Computed values

Compound; System; Functional; Remark; Cl-Ti separation at the saddle point (bond formed in the reaction) [angstrom]; S-O separation at the saddle point (bond formed in the reaction) [angstrom]; r(S-Cl) at the TS, bond broken [angstrom]; Lower bound on the imaginary frequency of the first-order saddle point [cm^-1]
bare rutile-phase TiO₂(110) slab; ligand transfer O* + SO2Cl2 → O-SO2Cl* + Cl*, which hands Cl to a top Ti atom (originally bonded to 5 O), 1.15 nm² supercell; r2SCAN+rVV10; sensitive to the slab's thickness; 2.49; 2.01; 2.60; 194